Computed values

Within rev-vdW-DF2//r²SCAN+rVV10, EtSH adsorbed on amorphous Si2N2O with 1.7 NH2, 3.4 OH and 3.4 NH per nm² (coverage 0.85 per nm², intact) (remark: not checked against measurements; one small patch, and a learned potential made the glass; the surface is metastable, as it has a lower form) is found to have an adsorption energy, negative when adsorption is favourable of -0.51 eV.
Within CCSD(T)//ωB97X-D3(BJ), the gas-phase ion-pair formation e⁻ + Ti(vinyl)Cl3 → TiCl3⁻ + C2H3⁺ + e⁻ (remark: not checked against measurements; a large triples correction) is found to have a minimum energy thermochemically required for the reaction at 0 K of 9.38 eV.
*C<sub>2</sub>H<sub>2</sub> → *CHC + *H over Mo(111) was studied in optB88-vdW//rev-vdW-DF2 (remark: the same calculation in rev-vdW-DF2 missed its lab check), where its E<sub>TS</sub> − E<sub>IS</sub>, with the adsorbed reactant as initial state equals 0.54 eV and its transition-state energy referenced to the vapour-phase reactant equals -2.69 eV.
an O vacancy near the interface of amorphous SiO<sub>2</sub> on single-layer MoS<sub>2</sub> (2.5 Å into the amorphous SiO2 from interface 1, total charge 0, reaction: Si-Si + HF → Si-F + H-Si) was studied in HISS + transition-state theory with a kT/h prefactor (remark: one path at one site in one model; not checked against measurements), where its log10 of the ZPE-corrected forward rate constant in s⁻¹ at 125 °C equals 0.1, its log10 of the ZPE-corrected forward rate constant in s⁻¹ at 400 °C equals 5.6, its base-10 logarithm of the reverse rate constant (s⁻¹) including zero-point energy at 125 °C equals -36.7 and its base-10 logarithm of the reverse rate constant (s⁻¹) including zero-point energy at 400 °C equals -16.2.
Within HSE06 on r²SCAN geometries, an O atom (bonded to 2 In and 2 Ga at 2.01 to 2.34 Å) in amorphous InGaZnO4 (cooled at 3 K/ps) (defect-free, quenched sample 8) (remark: such values missed their lab check; a learned potential made the glass) is found to have an oxygen-17 quadrupolar coupling C_Q of -1.87 MHz.
Within r²SCAN molecular dynamics, one impact of a neutral 25 eV Ar atom on Cl/Si(100)-(2×1) (two Cl per dimer, one on each atom) (incident along the normal, on a line that passes 1.91 Å from Si 1.2 Å below the top and 0.14 Å from Si 2.5 Å below the top, slab at 0 K, depths below the host's highest atom, negative above it) (remark: one trajectory, not a mean) is found to have a potential energy change at 1.2 fs of -0.03 eV, a potential energy change at 7.1 fs of 0.05 eV, a potential energy change at 13 fs of 0.42 eV, a potential energy change at 19 fs of 1.15 eV, a potential energy change at 25.1 fs of 1.56 eV and a potential energy change at 31.2 fs of 1.19 eV.
Within HSE, nitrogen vacancy near the Si<sub>4</sub>O<sub>5</sub>N<sub>2</sub>/Si(001) interface (2.1 Å into the amorphous Si4O5N2 from interface 1, at a site bonded to 3 Si, Fermi level at the VBM of Si, against N2 molecules) (remark: one site in one model; the defect moves or rebonds away from this site; not converged with the cell's size; not checked against measurements) is found to have an E<sub>f</sub> (q = 0) of 3.68 eV.
substitutional F on one Si site 2.5 Å below the Si-terminated (112) surface of tetragonal MoSi<sub>2</sub> was studied in rev-vdW-DF2, where its height h of F above the top atoms of the bare surface equals -2.87 Å, its off-site displacement of F equals 0.55 Å, its shortest d(F–Mo) equals 2.15 Å, its shortest d(F–Si) equals 2.45 Å, its partial charge on F from Bader analysis equals -0.76 e and its maximum host-atom displacement equals 0.52 Å.
a slab of AlN(0001) passivated with NH<sub>2</sub> on ¾ of its uppermost Al atoms and NH<sub>3</sub> on the remaining ¼, at an added HF coverage of 6.0 per nm² (1.00 nm² cell) was studied in HSE06//r²SCAN+rVV10 (remark: the polar slab has an unscreened field), where its valence band maximum of the slab's upper half relative to vacuum equals -5.77 eV and its E<sub>LUMO</sub> − E<sub>vac</sub> for the upper half of the slab equals -0.79 eV.
Within LDA, polar orthorhombic (Pca21) Hf0.5Zr0.5O2 with Al on 6.25% of the cation sites and Ta on 6.25% of the cation sites ((001) film at -2% biaxial strain, one quasi-random Hf14Zr14Al2Ta2O64 cell, single domain, axis 1 the long one and 3 along the polarization as counted from fluorite) (remark: not checked against measurements) is found to have an effective d<sub>33</sub> of a film clamped by its substrate, along the film normal of -2.59 pm/V.
Within r²SCAN+rVV10, the etch step (*O)SnF3 + HF(g) + H2O(g) → *OH + H2O(g) + SnF4(g) (HF breaking the last Sn-O back bond, with H2O as the proton's relay; once the site has reacted with 2 HF; Sn in place of the reacting Si atom; the site also has a dative bond to *OH) on single-silanol-terminated (101) surface of α-cristobalite SiO<sub>2</sub> with a hydroxyl density of 4.9 nm⁻² (1.63 nm² cell) is found to have a slab HOMO energy vs. vacuum before the reaction step of -8.69 eV and a slab conduction band minimum (CBM) including surface states, relative to vacuum, before reaction of -3.07 eV.
Within PBE0-D3(BJ)//ωB97X-D3(BJ), the gas-phase dissociative electron attachment e⁻ + EtCOMe → CH3C(O)CH2⁻ + CH3 (parent molecule: 2-butanone) (remark: not checked against measurements) is found to have a minimum energy thermochemically required for the reaction at 0 K of 1.87 eV.
gaseous MoO2I2 (name: diiododioxomolybdenum) was studied in ωB97X-D3(BJ), where its center–ligand internuclear distance R(Mo–O) equals 1.658 Å, its center–ligand internuclear distance R(Mo–I) equals 2.570 Å, its iodine–molybdenum–iodine angle equals 111 °, its narrowest I–Mo–O angle equals 109 °, its ∠(I–Mo–O)_max equals 110 ° and its oxygen–molybdenum–oxygen angle equals 107 °.
aqueous Si–N bond cleavage in Si(NH<sub>2</sub>)<sub>3</sub>-NH<sub>2</sub> (Si3N4 cluster model) by H2O with the assistance of H<sub>3</sub>PO<sub>4</sub> (3 further explicit waters, etchant at 1 mol/L, associative path) was studied in r²SCAN-D4/SMD//B3LYP-D4 (remark: this method missed its lab check; ωB97M-V's Si-N barriers are far below those from measured etch rates), where its Gibbs free energy barrier at 25 °C (largest rise from the reactants or any preceding minimum) equals 36.1 kJ/mol and its base-10 logarithm of the per-bond Eyring rate in s⁻¹ at 25 °C and an etchant concentration of 1 mol L⁻¹ equals 6.5.
the reaction Ni(CH2CHCH2)(Cp)* → Ni(cyclo[CCHCHCHCH])(CH2CHCH2)* + H* on Al/Ni-terminated NiAl(110) precovered with 12.8 Al per nm² (0.94 nm² cell) was studied in r²SCAN+rVV10//rev-vdW-DF2 (remark: this method puts whole depositions too far uphill; the surface itself rearranges; an adsorbed state may be short-lived), where its reaction energy E<sub>rxn</sub>, non-interacting separate adsorbates equals -1.12 eV.
Within ωB97M-V//ωB97X-D3(BJ), the gas-phase electron–GeCl<sub>2</sub>(CO) collision process yielding the GeCl(CO)⁺ fragment ion, a neutral Cl atom and 2 free electrons (remark: not checked against measurements) is found to have a minimum energy thermochemically required for the reaction at 0 K of 11.01 eV.